Simulation summary

According to DFT (r2SCAN), a Zn atom (bonded to 4 O at 1.94 to 2.05 Å) in amorphous Ga-Zn oxide (Ga:Zn = 1:2) (defect-free, quenched sample 6) (remark: such values missed their lab check; a learned potential made the glass) has a ⁶⁷Zn quadrupole coupling constant (C_Q) of 20.0 MHz and a quadrupolar asymmetry parameter ηQ of 0.50.
According to DFT (r2SCAN), a Zn atom (bonded to 4 O at 1.87 to 2.04 Å) in amorphous Ga-Zn oxide (Ga:Zn = 1:5) (defect-free, quenched sample 5) (remark: such values missed their lab check; a learned potential made the glass) has a ⁶⁷Zn quadrupole coupling constant (C_Q) of 26.8 MHz and a quadrupolar asymmetry parameter ηQ of 0.65.